DFT results

[DFT (r2SCAN)] LaPd2P2 [P4/nmm]: La-site V_zz = -2.22 ×10²¹ V/m², lanthanum electric field gradient (EFG) asymmetry parameter = 0.00, unsigned quadrupole coupling constant (QCC) of La = 11.0 MHz, position of the highest-frequency peak in the lanthanum NQR spectrum = 2.37 MHz